Calculated properties

compound & symmetry & method & result \\
\hline
AgAl3 & P4/mmm & PBE & lowest optical phonon at the zone centre (negative if imaginary) 68.67 cm⁻¹ \\
hcp Hf & P63/mmc & SCAN & density of states within about 0.2 eV of the Fermi level 0.707 states/eV per atom \\